At the rev-vdW-DF2 level, the band of the Si-H stretch of SiH3 bonded to O (the lower in wavenumber of 2 such; one mode per cell) at the reacting site before the step O-H* + O-SiH3* → (O)2SiH2* + H2 (earlier: SiH3(NiPr2) binds at O-H and loses NiPr2 as HNiPr2) on OH-terminated amorphous SiO2 (4.1 OH nm⁻²) (simulation cell of 1.5 nm²) (remark: such values missed their lab check in r2SCAN+rVV10; one small patch, and a learned potential made the glass) shows a harm. freq. of 2147 cm^-1.

At the r2SCAN meta-GGA level, F on O's site in amorphous In-Ga-Zn oxide (In:Ga:Zn = 1:3:6) (charge +1, as a fluoride ion, with F bonded to Zn at 1.99 Å, Zn at 2.08 Å, Zn at 2.17 Å) (remark: a learned potential made the glass) shows a wavenumber of the highest harmonic normal mode of the defect in a frozen host of 342 cm^-1 and a Bader charge q_Bader of that F of -0.79 e.

At the RPBE//rev-vdW-DF2 level, additional F adatom on Mo(321) already carrying 7.2 F atoms/nm² (A = 1.11 nm²) (remark: the same calculation in rev-vdW-DF2 missed its lab check on clean surfaces) shows an adsorption energy E_ads (negative = bound) of -4.57 eV and a ΔE_ads relative to the clean surface (positive = weaker adsorption) of 0.79 eV.

According to r²SCAN ΔSCF on r²SCAN+rVV10 geometries, an O atom (bonded to C and Hf, and to Hf of the surface) of intact adsorbed Hf(MeCp)2Me(OMe) on hydroxylated m-HfO2(-111) slab with 2.3 singly coordinated and 2.3 bridge-bonded OH groups per nm² of surface (areal coverage of 0.76 per square nanometer) (remark: its lab check passed, but had no case like this) has an O 1s binding energy (referenced to the vacuum level of the adsorbate-free surface, calibrated to one measured line) of 536.59 eV, a XPS chemical shift of O 1s from the substrate component of 1.38 eV, an initial-state O 1s chemical shift referenced to the substrate signal of 0.73 eV and a final-state (screening) contribution to the O 1s binding energy shift from the substrate line of 0.65 eV.

At the optB88-vdW//rev-vdW-DF2 level, the reaction cyclo[CCCH(O)CHCHCH]* → CHCHCHCCCHO* on Rh(211) (remark: not checked against measurements) shows a reaction energy at infinite separation of the adsorbed species of -0.18 eV.

According to ωB97M-V//ωB97X-D3(BJ), ion-pair production in the gas phase (e + TaO2 → TaO⁺ + O⁻ + e) (remark: not checked against measurements) has a thermochemical threshold Eth(0 K) of 13.11 eV.

At the RPBE on r²SCAN geometries level, the coherent twin boundary on (111) in Ir in Fm-3m (under 2% tensile biaxial strain in the plane) (remark: not checked against measurements) shows a fault energy per unit area of 142 mJ/m².

According to LAK on r²SCAN geometries, an O atom (bonded to 2 In and 1 Ga; 3.77 Å from the defect) at an O vacancy holding one H (charge +1; as H on metal; the missing O was bonded to 1 In, 1 Ga and 1 Zn; nearest metals Ga at 2.0 Å, In at 2.3 Å, Zn at 2.5 Å, Ga at 2.8 Å and Ga at 3.2 Å) in amorphous form of InGaZnO4 (remark: such values missed their lab check; a learned potential made the glass; the sign means little, as η is near 1) has a ¹⁷O quadrupolar coupling constant C_Q of -4.36 MHz.

At the rev-vdW-DF2 level, solid Mo(C6H9N2O)2O2 (C6H9N2O has SMILES CC(C)([O-])n1cccn1) (molecular crystal, space group Cc, 2 formula units per primitive cell) shows a density of 1.670 g/cc and a unit cell dimension along the unique axis of 7.528 Å.

At the r²SCAN+rVV10//rev-vdW-DF2 level, the elementary step *CH3CH2C → *CH3CHC + *H over Sc/Si-terminated ScSi(010) (lattice parameters ordered c < a < b) (remark: the same calculation in rev-vdW-DF2 missed its lab check; the program warned about an electronic state) shows an activation energy (Ea) relative to the adsorbed reactant state of 0.70 eV.

According to RPBE-D3//r²SCAN+rVV10, atomic F adsorbed on fluorinated α-Al2O3(1-102), with 8.2 terminal F and 8.2 bridging F per nm² (surface concentration 0.82E14 cm-2) (remark: not checked against measurements; the gap nearly closes, so it's sensitive to the cell and method; the clean slab may have lower forms; the surface is metastable, as it has a lower form; a bond of the surface opens) has an adsorption energy (negative if bound) of -2.60 eV and an E_ads (vs. ½ F2) of -1.62 eV.

According to r²SCAN+rVV10, one HCl molecule in porous organosilica glass (SiCOH) with Me/Si = 2/3 (simulation cell: Si27C18O45H54) (single-cell bottleneck, center-to-nearest-atom distance 2.63 Å in the pristine glass, closest approach 2.56 Å between H and O) (remark: the glass is a bond-switching model; a lower path may be missing) has a site-to-site jump distance across the barrier of 1.5 Å, a maximum host-atom displacement between the endpoints of the migration step of 0.7 Å, a hopping barrier for that one jump from its shallower minimum, using coarser settings of 0.15 eV and a single-hop migration barrier from the deeper site (coarser settings) of 0.16 eV.

At the r²SCAN + T-matrix and Boltzmann transport level, Mo_i in diamond cubic silicon in Fd-3m, cubic (neutral defects at 1e20 cm⁻³) (remark: this method missed its lab check) shows a κph at 300 K for a 20 nm phonon-boundary scattering length of 11.8 W/(m·K), a κph at 300 K for a 100 nm phonon-boundary scattering length of 21.0 W/(m·K) and a κph at 300 K for a 1000 nm phonon-boundary scattering length of 33.2 W/(m·K).

According to r²SCAN with HSE06 band edges, As_O in ceria (cerium dioxide) (remark: a further charge may be stable; this method missed its lab check) has a highest stable defect charge state of 7 e.

According to GGA-PBEsol, rutile TiO2 with 2 Ga_Ti and 1 V_O per 16-f.u. cell (energetically preferred among the configurations studied, no residual stress, space group No. 8 (Cm), a ≤ b (ideal rutile host axes), monodomain at 0 K with strain held fixed) (remark: the same calculation in r2SCAN+rVV10 missed its lab check; functionals disagree on how polar it is; the cell is polar, so this may be a frozen ferroelectric's response; undoped rutile TiO2 comes out much too soft) has a minimum eigenvalue of the total (electronic + ionic) dielectric tensor of 99.2, an intermediate principal component of the diagonalized static dielectric tensor of 145 and a highest principal value of the static permittivity tensor of 306.

According to PBEsol + SOC + Landauer transport, the symmetric tilt grain boundary (221)[1-10] of C11b-type WSi2 (remark: the same calculation in r2SCAN missed its lab check on pure metals' clean boundaries; sensitive to the cell, as the crystal has few channels) has a resistance-area product of 17.1 fΩ m², a mean electron reflectivity of 70.0 % and a Landauer conductance per unit area of 0.04083 ×10¹⁵ S/m².

At the transition-state theory with Eckart tunneling on ωB97M-V//ωB97X-D3(BJ) level, the gas-phase reaction RuO4 + SiH(OSiH3)3 → RuO2(OSi(OSiH3)3)(OH) (second reactant: a molecular model of a hydride; surface modeled: silica) (remark: not checked against measurements) shows a log10 of the fraction of collisions leading to reaction at 100 °C (high-pressure limit) of -9.2, a log10 of the fraction of collisions leading to reaction at 200 °C (high-pressure limit) of -8.3, a log10 of the fraction of collisions leading to reaction at 300 °C (high-pressure limit) of -7.7 and a log10 of the fraction of collisions leading to reaction at 400 °C (high-pressure limit) of -7.2.

At the r2SCAN meta-GGA level, a Zn atom (neighbours O at 1.94, 2.01, 2.03 and 2.14 Å; nearest metal In at 2.71 Å; 2.43 Å from the defect) at an O vacancy holding one H (charge 0; as H on metal; the missing O was bonded to 2 In, 1 Ga and 1 Zn; nearest metals Ga at 2.0 Å, In at 2.1 Å, In at 2.2 Å, Zn at 2.4 Å and In at 3.4 Å) in amorphous InGaZnO_x (In/Ga/Zn molar ratio 5/1/3) (remark: a learned potential made the glass; this form is never the stable one in HSE06) shows a site-projected s spin magnetisation (PAW sphere) of 0.012 electrons, a np↑ − np↓ within the atomic PAW sphere of 0.028 electrons and a nd↑ − nd↓ in the atom's PAW sphere of 0.023 electrons.

At the optB86b-vdW on r²SCAN geometries level, interstitial Li diffusion in orthorhombic titanium disilicide in Fddd, orthorhombic (cell setting with a < b < c) (remark: not checked against measurements) shows an activation energy for migration in the [110] direction of 0.42 eV, a migration energy for three-dimensional diffusion of 0.62 eV and an E_sol of Li at the highest saddle point (μ_Li = E_bulk) of 2.76 eV.

At the HSE06 hybrid DFT level, Mn_Zr in monoclinic zirconium dioxide (remark: less sure for a partly filled d or f shell; the host's gap may be too narrow; this method missed its lab check) shows an ε(1+/0) − Ev of 0.69 eV, an Ec − ε(1+/0) of 4.57 eV, an ε(0/1-) − Ev of 1.88 eV, an Ec − ε(0/1-) of 3.38 eV, an ε(1-/2-) − Ev of 2.74 eV and an Ec − ε(1-/2-) of 2.53 eV.

According to PBE0-D3(BJ)//ωB97X-D3(BJ), gaseous GaMeF2 (name: difluoro(methyl)gallium) (remark: not checked against measurements) has an AIE of 10.98 eV, an adiabatic electron affinity (EA_a) of 0.85 eV and a vertical detachment energy of the anion of 1.98 eV.

At the RPBE ΔSCF on r²SCAN+rVV10 geometries level, a C atom (bonded to 3 H and C; C-C 1.53 Å) of intact adsorbed AlEt3 on Ru(0001) (clean surface) (areal coverage of 0.99 per square nanometer) (remark: its lab check passed, but had no case like this; partly dissociated, with a bond stretched by over 18%) shows a C 1s binding energy (referenced to the Fermi level, calibrated to one measured line) of 284.45 eV.

According to ωB97M-V//r²SCAN+rVV10, adsorbed (CH3)3Ga on a bare GaAs(110) surface (not dissociated, surface concentration 0.74E14 cm-2) (remark: the same calculation in r2SCAN+rVV10 missed its lab check; at best metastable, as a reacted form is lower in r2SCAN+rVV10) has an adsorption energy (negative if bound) of -0.96 eV.

At the a collision-limit estimate on CCSD(T)//PBE0-D3(BJ) level, the gas-phase reaction B(SiMe3)3 → B(SiMe3)2 + SiMe3 (remark: not checked against measurements) shows a log10 of an upper bound on the high-pressure rate constant in s⁻¹ at 200 °C of -17.3, a log10 of an upper bound on the high-pressure rate constant in s⁻¹ at 300 °C of -10.6 and a log10 of an upper bound on the high-pressure rate constant in s⁻¹ at 400 °C of -5.9.

According to PBEsol (partly with r²SCAN force constants) + T-matrix and Boltzmann transport, Fe_i in w-aluminum nitride (BTE-RTA, T = 300 K, q = +2, n_def = 1e20 cm⁻³, carrier-phonon scattering not included) (remark: the same calculation in r2SCAN missed its lab check on dopants that give free carriers; the defect's scattering is probably a little low) has a frequency below which phonons contribute 50% of κL of 3.6 THz and a MFP at the 50% point of the phonon thermal conductivity accumulation function of 330 nm.

According to GGA-PBEsol, monoclinic (P21/c) HfO2 with Pb on 9.38% of the cation sites and compensating vacancies on 4.69% of the O sites (stress-free, one quasi-random Hf29Pb3O61 cell) (remark: not checked against measurements) has a direction-averaged optical permittivity of 5.24.

At the PBEsol ΔSCF on HSE06 geometries level, an O atom (bonded to 2 Ga at 1.86 to 1.87 Å and 1 Zn at 2.00 Å; 3.6 Å into the amorphous InGa3Zn2O8 from the interface) in a stack of amorphous HfO2 on amorphous InGa3Zn2O8 (remark: atoms' shifts narrowly missed their lab check; one small model of the interface) shows an O 1s core-electron binding energy shift (ΔCEBE), with the a-InGa3Zn2O8 interior average set to zero of 0.24 eV, an O 1s XPS shift (initial-state part, referenced to the average peak position inside the amorphous InGa3Zn2O8 film) of 0.22 eV and a final-state screening component of the O 1s XPS shift from the mean line in the bulk-like region of the amorphous InGa3Zn2O8 of 0.02 eV.

At the optB88-vdW//rev-vdW-DF2 level, the reaction AlClF* → AlF* + Cl* on Al-terminated RuAl(100) (remark: the same calculation in rev-vdW-DF2 missed its lab check) shows an activation energy (Ea) relative to the adsorbed reactant state of 0.34 eV.

At the PBE0-D3(BJ)//ωB97X-D3(BJ) level, ion-pair production in the gas phase (e + SnClBr → SnCl⁺ + Br⁻ + e) (remark: not checked against measurements) shows a thermochemical threshold Eth(0 K) of 7.32 eV.

At the r²SCAN+rVV10 level, a freestanding (110)-oriented film of rocksalt MgO (Fm-3m, 10 cation layers thick) (2 by 2 cell, each surface having taken up 7 H2O for every 50 Å²) (remark: not checked against measurements) shows a mean Bader charge of the cations in cation layer 1, counted inward from the surface and averaged over the two faces of 1.68 e, a mean Bader charge of the cations in cation layer 2, counted inward from the surface and averaged over the two faces of 1.67 e, a mean Bader charge of the cations in cation layer 3, counted inward from the surface and averaged over the two faces of 1.67 e, a mean Bader charge of the cations in cation layer 4, counted inward from the surface and averaged over the two faces of 1.67 e and a mean Bader charge of the cations in cation layer 5, counted inward from the surface and averaged over the two faces of 1.67 e.

According to r2SCAN meta-GGA, Ni at the coincidence interface of Mo(110) with O-terminated α-quartz SiO2(0001) (most stable site, one solute atom per 1.19 nm², matched at 17:6 surface cells, rotated by 4.7°, SiO2 strained by -0.9% and -4.3%) (remark: an idealized interface, with no sites tried inside the SiO2; the partner has distorted) has a shortest Ni-Mo distance from the solute of 2.42 Å, a shortest Ni-O distance from the solute of 3.30 Å, a net Bader charge of the Ni solute of -0.41 e, a Hirshfeld magnetic moment of the Ni solute of 0.00 μB and a Voronoi polyhedral volume of the Ni solute atom of 16.4 Å3.

According to CCSD(T)//ωB97X-D3(BJ), ion-pair production in the gas phase (e + SiFClBrI → SiFBrI⁺ + Cl⁻ + e) (remark: not checked against measurements) has a thermochemical threshold Eth(0 K) of 8.77 eV.